First-principles data

monoclinic Ag3In2 (C2/m) | DFT-PBEsol | formation energy 0.03 eV/atom
orthorhombic YAuOTe (Cmme) | DFT-r2SCAN | formation energy -2.02 eV/atom
rhombohedral Au2Cu3 (R-3m) | SevenNet-l3i5 (machine-learned potential) | formation energy 0.04 eV/atom
CaCu2Al (R-3m) | DFT (LDA) | formation energy -0.27 eV/atom
triclinic C10H18Br2N4S2Sn (P-1) | DFT (LDA) (remark: doubtful: it includes the strain energy of another functional's geometry) | formation energy -0.28 eV/atom
orthorhombic Sr3In2SnGe (Imm2) | DFT-PBEsol | formation energy -0.56 eV/atom
tetragonal CaCu4As2 (P42/mnm) | rev-vdW-DF2 (remark: doubtful: it includes the strain energy of another functional's geometry) | formation energy -0.37 eV/atom
monoclinic Au8In2Sb (C2/m) | SevenNet-0 (machine-learned potential) | formation energy -0.10 eV/atom
tetragonal PbPtN (P42/mmc) | SevenNet-l3i5 (machine-learned potential) | formation energy 0.32 eV/atom
Li2SnO3 (Cmc21) | DFT (LDA) (remark: doubtful: it includes the strain energy of another functional's geometry) | formation energy -2.02 eV/atom
La4PdAuSn8 (Cm) | DFT-PBEsol | formation energy -0.75 eV/atom
tetragonal TiWGe (P4/nmm) | vdW-DF2 (remark: doubtful: it includes the strain energy of another functional's geometry) | formation energy -0.03 eV/atom
tetragonal TiMnCo4Si2 (P4/nmm) | DFT-r2SCAN (remark: doubtful: it includes the strain energy of another functional's geometry) | formation energy -0.61 eV/atom
Ta2CoNiSi2 (R-3m) | PET-OMat-S (machine-learned potential) | formation energy -0.13 eV/atom
rhombohedral NaClF6 (R-3m) | DFT (LDA) | formation energy -1.39 eV/atom
rhombohedral Zn2SnSiO6 (R3) | DFT (LDA) (remark: doubtful: it includes the strain energy of another functional's geometry) | formation energy -2.13 eV/atom
tetragonal La2Y4Li5Cu (I4/mmm) | vdW-DF2 (remark: doubtful: it includes the strain energy of another functional's geometry) | formation energy 0.05 eV/atom
triclinic C14H14Cl2N2OZn (P-1) | rVV10 | formation energy -0.27 eV/atom
Cr6NiPt (Pm-3) | DFT-r2SCAN (remark: doubtful: a missing or small moment may come from starting with too little spin, or none) | formation energy 0.25 eV/atom
Sn6GeSi3 (R3m) | PET-OMAD-S (machine-learned potential) | formation energy 0.13 eV/atom
cubic KRuO3 (Pm-3m) | RPA@r²SCAN | formation energy -1.21 eV/atom
tetragonal AlNbC2 (P4/mmm) | DFT-PBEsol | formation energy -0.08 eV/atom
Ti3WAl2 (P4/mmm) | DFT (LDA) | formation energy -0.32 eV/atom
tetragonal Fe5Pt3 (I4/mmm) | MACE-MPA-0 (machine-learned potential) | formation energy -0.16 eV/atom
Ce2AgAuGe2 (P3m1) | MACE-MPA-0 (machine-learned potential) | formation energy -0.62 eV/atom
NiZrO3 (R-3) | DFT-r2SCAN | formation energy -2.58 eV/atom
tetragonal Mo3Cr2C2N3 (I4mm) | MS1 (remark: doubtful: it includes the strain energy of another functional's geometry) | formation energy -0.07 eV/atom
rhombohedral CaAl2Bi2 (R-3m) | DFT-PBEsol | formation energy -0.23 eV/atom
SrCa3S4 (Cmmm) | DFT-PBEsol | formation energy -2.21 eV/atom
hexagonal Cr2FeN (P63/mmc) | DFT-r2SCAN (remark: doubtful: a missing or small moment may come from starting with too little spin, or none) | formation energy 0.16 eV/atom
tetragonal FeIr2Al4 (P42/mmc) | BLYP (remark: doubtful: it includes the strain energy of another functional's geometry) | formation energy -0.69 eV/atom
tetragonal Zr3MoCo2Cu2 (P4mm) | DFT-PBEsol | formation energy -0.03 eV/atom